Simulation summary

With r²SCAN, we obtain for CaHf3Zr2N6 (space group C2/m) a (ρλ)_max (worst transport axis) of 28.6 ×10⁻¹⁶ Ω m².
Calculations on monoclinic calcium molybdenum fluoride (CaMoF5) (space group No. 14) with r2SCAN+U shifted to the HSE06 gap yield a long-wavelength refractive index of 1.52, an electronic contribution to the dielectric constant of 2.32, a refractive index at 589 nm of 1.54, a long-wavelength refractive-index anisotropy of 0.020, a birefringence Δn at 589 nm of 0.019 and an Abbe number of 56.
With r²SCAN, we obtain for tetragonal strontium lanthanum palladium germanide (SrLaPd4Ge4) (space group No. 123) a shortest Ge–Ge distance of 2.53 Å, a Pd–Ge nearest-neighbor distance of 2.53 Å, a La–Ge nearest-neighbor distance of 3.35 Å and a Sr–Ge nearest-neighbor distance of 3.37 Å.
Calculations on Y4NiRh (space group C2/c) with r²SCAN yield a plasma frequency ωp of 2.42 eV, a root-mean-square Fermi velocity of 2.47 ×10⁵ m/s, an interconnect figure of merit ρλ of 22.7 ×10⁻¹⁶ Ω m², a minimum plasma frequency of 1.67 eV, a Drude plasma energy (maximum over directions) of 2.83 eV and a resistivity–mean free path product along the best axis of 17.6 ×10⁻¹⁶ Ω m².
Calculations on hexagonal Zr2Fe3Al intermetallic (space group No. 194) with r²SCAN yield a calculated electronic band gap of 0.00 eV.
Calculations on monoclinic K2HgTeSe (space group No. 11) with r2SCAN+rVV10 yield an average QTAIM atomic volume of K of 23.1 Å3, an average QTAIM atomic volume of Hg of 28.4 Å3, an average QTAIM atomic volume of Te of 51.0 Å3 and an average QTAIM atomic volume of Se of 46.6 Å3.
With r²SCAN, we obtain for monoclinic yttrium titanium tantalum oxide (YTiTaO6) (space group No. 14) a heat of formation of -3.49 eV atom⁻¹.
With r²SCAN, we obtain for Ca5Cu2Sn (space group I4/mcm) a shortest Cu–Cu distance of 2.37 Å, a Ca–Cu nearest-neighbor distance of 3.09 Å and a Ca–Sn nearest-neighbor distance of 3.32 Å.
With r2SCAN+U, we obtain for cubic strontium nickel rhodium oxide (Sr2NiRhO6) (space group No. 225) a log-log slope of magnetic moment versus volume of 0.09 and a modulus of hydrostatic compression of 150 GPa.
Calculations on CaTiN2 (space group R-3m) with r²SCAN yield a calculated electronic band gap of 0.26 eV.
With r²SCAN, we obtain for orthorhombic Mg3Al7Si4O22 (space group No. 38) an energy separation to the next valence band of the same spin of 0.59 eV and an absolute VBM↑–VBM↓ separation of 0.60 eV.
Calculations on monoclinic Y2Ir2Zn intermetallic (space group No. 15) with r²SCAN yield a calculated Eg^SOC of 0.00 eV.